Simulation summary

amorphous indium-gallium oxide (3:1 In:Ga), Ga atom (with a share of the trapped electrons; neighbours O at 1.87, 2.00, 2.04 and 2.08 Å; nearest metal In at 2.64 Å; 1.99 Å from the defect) at an O vacancy (charge 0; the missing O was bonded to 1 In and 2 Ga; nearest metals Ga at 2.0 Å, In at 2.0 Å, Ga at 2.7 Å, Ga at 3.2 Å and In at 3.5 Å)
functional: r2SCAN ΔSCF
remark: not checked against measurements; a learned potential made the glass
Ga 2p core-level binding energy shift relative to the Ga average in the defect-free film: -0.32 eV

thermal ALD cycle NbI5 → purge → SiH3CH3 → purge for NbSi2 on the Si-terminated (10-12) surface of NbSi2, doses: 10 Pa for 2 s then 100 Pa for 10 s, with 5 s purges
functional: a mean-field microkinetic model on optB88-vdW//rev-vdW-DF2 (worse than guessing on published processes)
remark: this model missed its lab check; some by-products' volatility is assumed; saturation is unsure, as dense layers rebuild the surface; etching, with solid C favoured; that may be false, as this functional puts deposition too far uphill; the amount may depend on the film's assumed reach
net GPC (Nb, 400 °C): -5.0 atoms/nm²
net GPC (Si, 400 °C): -10 atoms/nm²

Co2Zn11 (I-43m)
functional: optB88-vdW//rev-vdW-DF2
remark: only collinear orders in a small cell were searched
total magnetic moment per formula unit: 0.52 Bohr magnetons
largest local moment: 0.24 Bohr magnetons

single Ni atom on freestanding monolayer 1H-MoS2 with a V_Mo defect
functional: HSE06+rVV10 on r2SCAN+rVV10 geometries
remark: not checked against measurements; leaving the opening costs more
through-sheet diffusion barrier from where the atom lands: 0.10 eV

gaseous Hf(NHMe)(OMe)3, name: trimethoxo(methylamido)hafnium
functional: ωB97M-V//ωB97X-D3(BJ)
remark: not checked against measurements; the ion is at best metastable
adiabatic electron affinity: -0.66 eV
anion vertical detachment energy: 0.37 eV

wurtzite AlN (P63mc), (V_{Al}–H_{i}) defect complex, charge 0, Cs symmetry, atom: the defect's H, with 1 N as neighbours
functional: r2SCAN
remark: the ground state's spin is unsure
largest principal self-force constant with all other atoms frozen: 38.9 eV/Å²
on-site force constant along the intermediate principal axis (all other atoms fixed): 3.14 eV/Å²
on-site force constant along the softest direction (all other atoms fixed): 3.12 eV/Å²
ΔZPE (H − D, harmonic approximation): 90 meV

gas-phase formation of Ir(HCOO)(CO)4 and H2 from IrH(CO)4 and HCOOH by protonolysis
functional: ωB97X-D3(BJ)
length of the new iridium–oxygen bond in the first reaction product: 2.07 Å
Mayer bond index for the Ir-O bond formed in the first product: 0.54
Hirshfeld charge of Ir in the first product: 0.11 e
d(H–H) of the new bond in the second product: 0.76 Å
Mayer bond order (MBO) of the H–H bond formed in the second product: 1.00

amorphous SiO2 with 4.1 OH/nm², reaction [C7H17NO2Si]H* + MoO2Cl2 → [C7H17NO2Si]MoO2Cl* + HCl at a full inhibitor layer of (3-aminopropyl)triethoxysilane (bound by APTES + H* → SiC7H18NO2* + C2H6O; 1.4 per nm²), less one molecule per cell,, A = 1.45 nm² per cell
functional: optB88-vdW//r2SCAN+rVV10
remark: not checked against measurements; one patch of a glass that a learned potential made; the slab has a lower form
ETS − E(separated reactants): 0.04 eV
activation barrier relative to the adsorbed state: 1.26 eV
reaction energy from the separated reactants to the adsorbed products: -0.11 eV
overall reaction energy, separated reactants to separated products: 0.24 eV

aqueous cleavage of the Si-O bond of Si(OH)2-O in the ring Si(OH)2O(SiH2O)4 (a cluster model of SiO2) by OH⁻, explicit solvation by 3 further H2O, 1 mol dm⁻³ etchant, by an associative mechanism
functional: ωB97M-V/C-PCM//B3LYP-D4
remark: this method missed its lab check
Gibbs free energy of the reactant complex relative to the separated reactants at 25 °C: -27.3 kJ mol⁻¹
Gibbs energy of activation for TS1 measured from the separated reactants (Si-O formation and H transfer, 25 °C): 29.6 kJ mol⁻¹
free energy of the adduct intermediate relative to the isolated reactants at 25 °C: -11.9 kJ mol⁻¹
Gibbs free energy of TS2 (Si–O bond cleavage) relative to the separated reactants at 25 °C: 17.2 kJ mol⁻¹
free energy of the product complex with respect to the isolated reactants at 25 °C: -33.3 kJ mol⁻¹

the reaction CH3CH(CH3)OH* → CH3CH(CH3)O* + H* on Ni(111)
functional: r2SCAN+rVV10//rev-vdW-DF2
remark: not checked against measurements
ΔrE for separately adsorbed species: -0.93 eV

InGaZnO4 in the amorphous state, Ga atom (bonded to 4 O; to 5 O without the defect; 3.48 Å from the defect) at an O vacancy (charge +2; the missing O was bonded to 1 In, 1 Ga and 1 Zn; nearest metals Ga at 2.1 Å, Zn at 2.1 Å, In at 2.5 Å, Ga at 3.0 Å and Zn at 3.4 Å)
functional: LAK on r2SCAN geometries
remark: such values missed their lab check; a learned potential made the glass
⁷¹Ga quadrupolar coupling constant C_Q: 28.4 MHz

rutile SnO2 (P42/mnm), Al_{Sn} defect, lowest formation energy configuration for each q
functional: DD-r2SCAN
remark: the supercell may bias an open shell's anisotropy; not checked against measurements
lowest principal value of the force dipole tensor at defect charge q = 0 (positive when it dilates the crystal): -14.3 eV
intermediate eigenvalue of the elastic dipole tensor in charge state 0 (positive for lattice expansion): -12.5 eV
largest eigenvalue of the defect force-dipole tensor at charge 0 (positive when the defect expands the lattice): -2.3 eV

gaseous B(CO), name: carbonylboron
functional: ωB97M-V//ωB97X-D3(BJ)
B 2p component of the MO emptied upon vertical ionization: 47 %
O 2p component of the MO emptied upon vertical ionization: 23 %
C 2p component of the MO emptied upon vertical ionization: 19 %
fraction of the vertically ionized orbital outside the occupied free-atom shells: 12 %
r_rms of the orbital vacated on vertical ionisation: 1.5 Å

gas-phase reaction Nb((CH3)3CN)(N(CH3)2)3 + SiH4 → Nb((CH3)3CNH)(N(CH3)2)3(SiH3)
functional: PW6B95-D3(BJ)//ωB97X-D3(BJ)
remark: not checked against measurements
reaction enthalpy ΔHr (298 K): 31.3 kJ mol⁻¹

Mo(110) (clean surface), reaction Mo(CO)6 → Mo(CO)6* (between the inhibitors) at a full inhibitor layer of 2,2,6,6-tetramethyl-3,5-heptanedione (enol) (bound by Hthd → C11H19O2* + ½ H2; 1.3 per nm²), A = 1.54 nm² per cell
functional: optB88-vdW//r2SCAN+rVV10
remark: not checked against measurements
reaction energy from the separated reactants to the adsorbed products: -3.64 eV

the gas-phase reaction Cu(dmap) + H2O → Cu(OH) + Hdmap, dmap: 1-dimethylamino-2-propoxo
functional: ωB97M-V//PBE0-D3(BJ)
remark: not checked against measurements; the saddle lies below the separated products; the reactants first form a complex; the barrier from the reactants' complex may be much higher
single-step enthalpy barrier at 298 K from separated reactants: -71.0 kJ mol⁻¹
single-step activation free energy from separated reactants at 298 K and 1 bar: -22 kJ mol⁻¹
single-step activation free energy from separated reactants at 500 K and 1 bar: 12 kJ mol⁻¹
single-step activation free energy from separated reactants at 700 K and 1 bar: 46 kJ mol⁻¹

hydroxylated α-Al2O3(0001), with 15.3 bridging OH per nm², reaction O-H* + Ir(acac)3 → O-Ir(acac)2* + Hacac (first ligand exchange), 1.37 nm² cell
functional: HSE06-D3(BJ)//r2SCAN+rVV10
remark: r2SCAN+rVV10 missed its lab check on barriers; a higher saddle may lie on the way; crowded by its periodic images
Ea from the adsorbed state: 1.42 eV
reverse barrier from the adsorbed products: 0.02 eV

gaseous TiClBr2, name: dibromochlorotitanium
functional: binary-encounter-Bethe (BEB) theory on Hartree-Fock orbitals with an ωB97M-V threshold
remark: not checked against measurements; its ionization threshold is unsure; Hartree-Fock's electronic state may differ from DFT's
10 eV total electron ionisation (EI) cross-section: 0.155 Å²
12 eV total electron ionisation (EI) cross-section: 0.587 Å²
15 eV total electron ionisation (EI) cross-section: 2.64 Å²
20 eV total electron ionisation (EI) cross-section: 6.36 Å²
30 eV total electron ionisation (EI) cross-section: 10.6 Å²
50 eV total electron ionisation (EI) cross-section: 13.6 Å²

amorphous 1:1:2 indium-gallium-zinc oxide, O atom (bonded to 2 In and 1 Zn; 3.66 Å from the defect) at interstitial H (charge -1; as a hydroxyl; nearest metals Ga at 2.5 Å, In at 2.7 Å, Ga at 2.8 Å, In at 3.0 Å and Zn at 3.1 Å)
functional: r2SCAN
remark: not checked against measurements; a learned potential made the glass; the structure isn't a minimum in HSE06; metals trap two of the electrons, and in HSE06 such forms are almost never as stable as charge +1; includes a lasting rearrangement of the glass; without the cell's charged background, about 0.2 eV higher per unit of positive charge; with the core hole its sign may differ
O 1s binding energy shift in the initial-state approximation, relative to the O mean in the pristine film: -0.37 eV
O 1s binding energy shift in the initial-state approximation, relative to the same atom without the defect: 0.47 eV

zinc blende GaAs, Ga_{As} defect, charge -1, spin 1/2, about C3v symmetry, nucleus: Ga with 1 Ga at 2.39 Å and 3 As at 2.46 to 2.50 Å, 2.39 Å from the atom with the most spin, mean of 3 alike
functional: r2SCAN on HSE06 geometries
remark: rough, as it's sensitive to the k-mesh; the isotropic part lacks core polarization; in a test radical the isotropic part was over 25% off the all-electron value
⁶⁹Ga isotropic hyperfine coupling: 31.7 MHz
⁶⁹Ga anisotropic hyperfine parameter b (A∥ = a + 2b): 6.39 MHz

interstitial O atom in the vicinity of the a-HfO2/a-InGaZn4O7 interface, layer: amorphous HfO2, distance from interface 1: 4.3 Å, bonded atoms: 2 Hf + 1 O (charge +2), 3 Hf (charge -2)
functional: HSE06
remark: one site in one model; a metastable level; the glass itself may hold the carrier; not converged with the cell's size; this method missed its lab check; includes rebonding
E − EV of amorphous InGaZn4O7 for the vertical -1 → -2 transition: 3.11 eV
relaxation energy after the vertical transition from charge -1 to -2: 1.63 eV
mass-weighted displacement ΔQ between charge states -1 and -2: 6.5 amu^½ Å

gas-phase silylation Ni(CH2CHCH2)Cp + SiH2Cl2 → Ni(SiHCl2)Cp + CH3CHCH2
functional: transition-state theory with Eckart tunneling on r2SCAN-D4//ωB97X-D3(BJ)
remark: not checked against measurements; part of the path wasn't followed, so the barrier may be higher
log10 of the high-pressure-limit rate constant (cm³ molecule⁻¹ s⁻¹) at 100 °C: -19.9
log10 of the high-pressure-limit rate constant (cm³ molecule⁻¹ s⁻¹) at 200 °C: -18.8
log10 of the high-pressure-limit rate constant (cm³ molecule⁻¹ s⁻¹) at 300 °C: -18.1
log10 of the high-pressure-limit rate constant (cm³ molecule⁻¹ s⁻¹) at 400 °C: -17.6

bare Ru(0001), tricarbonyl(2,3-dimethylbutadiene)ruthenium adsorbed on a full inhibitor layer of acetylacetone (enol) (bound by Hacac → C5H7O2* + ½ H2; 2.5 per nm²), less one molecule per cell,, 1.57 nm² cell
functional: optB88-vdW//r2SCAN+rVV10
remark: not checked against measurements; it binds more strongly between the inhibitors; the inhibitors move aside, over an unknown barrier
E_ads of the molecule (negative = bound): -0.90 eV

N(CH3)2 adsorbed on (112)-oriented, Si-terminated tetragonal MoSi2 after predeposition of 14.5 Si atoms per nm², in-plane cell area 1.65 nm²
functional: rev-vdW-DF2
remark: this method missed its lab check on clean surfaces; the surface itself rearranges; the search may have missed a lower arrangement of the layer
ΔEf (vs. CH4(g), NH3(g), H2(g)): 0.62 eV

CH3C(CH2)NC(CH3)NCCH3 adsorbed on Ni-terminated δ-Ni2Si(100) (axes b < a < c)
functional: rev-vdW-DF2
minimum bond length from adsorbed-species carbon to surface nickel: 1.84 Å
minimum bond length from adsorbed-species nitrogen to surface nickel: 1.91 Å
minimum bond length from adsorbed-species nitrogen to surface silicon: 1.90 Å
maximum C–C bond distance in the adsorbate: 1.51 Å
longest C-N bond length in the adsorbate: 1.44 Å

Si(111) surface with every top-layer atom capped by a single F, recoil ejection of F from the surface, single recoil event of 6.78 eV, outermost F knocked outward at 0° to the surface normal, 1 F-Si bond to the substrate, 1.15 nm² supercell at 0 K
functional: r2SCAN molecular dynamics
force on F at 6.83 fs (positive back toward the surface): 4.33 eV/Å
force on F at 15.27 fs (positive back toward the surface): 3.20 eV/Å
force on F at 24.36 fs (positive back toward the surface): 2.01 eV/Å
force on F at 38.66 fs (positive back toward the surface): 1.00 eV/Å
force on F at 57.01 fs (positive back toward the surface): 0.35 eV/Å

β-Si3N4(0001) with 6.0 NH2/nm² and 6.0 NH/nm², band of the symmetric N-H stretch of weakly hydrogen-bonded NH2 bonded to Si (2 modes per cell) at the reacting site before the step N-H* + SiMe2(NMe2)2 → N-SiMe(NMe2)2* + CH4, in-plane cell area of 1.5 nm²
functional: PBEsol
mean bond distance of the stretching bonds: 1.023 Å

dissociative attachment of a free electron to an isolated PdCl molecule to form Pd⁻ and Cl
functional: PBE0-D3(BJ)//ωB97X-D3(BJ)
remark: not checked against measurements
thermochemical threshold at 0 K: 2.40 eV

one Mo atom on free-standing monolayer 1H-MoSe2 with a vacancy of one Mo and three of its Se neighbours (cut from the upper face)
functional: RPBE on r2SCAN+rVV10 geometries
remark: the same calculation in r2SCAN+rVV10 missed its lab check
E_bind at the most favourable binding site, free-atom reference, positive when bound: 6.07 eV
energy change from an adatom on the pristine sheet to the most stable site: -5.59 eV

the gas-phase reaction Si(tBu)4 → SiH(tBu)3 + Me2C=CH2
functional: r2SCAN-D4//PBE0-D3(BJ)
remark: not checked against measurements
one-step activation enthalpy at 298 K: 358.3 kJ mol⁻¹

SiMe3Cl adsorbed on bare bixbyite Y2O3(111), intact molecule, surface coverage 0.52 nm^-2
functional: RPBE-D3//r2SCAN+rVV10
remark: not checked against measurements; at best metastable, as a reacted form is lower in r2SCAN+rVV10
binding energy to the surface (negative if bound): -0.92 eV

monoclinic (P21/c) Hf0.5Zr0.5O2 with La on 3.12% and Gd on 3.12% of cation sites and compensating vacancies on 1.56% of O sites, fully relaxed, single Hf15Zr15LaGdO63 SQS
functional: HSE06
mean static dielectric constant at fixed strain: 18.7
lowest principal static dielectric constant at constant strain: 16.1
intermediate principal static dielectric constant at constant strain: 19.5
largest principal static εr at constant strain: 20.5